DFT results

crystal; symmetry; system; theory; remark; average DOS within approximately ±0.4 eV of the Fermi level [states/eV per atom]
RuAl; P4/mmm; Ga substituting for Al, under +3% of biaxial strain in the (001) plane, 12.5% Ga; GGA-PBEsol; -; 0.742
KSnO3; P4mm, tetragonal; Pb replacing Sn (Pb_Sn), 12.5% Pb; r²SCAN; doubtful; 0.748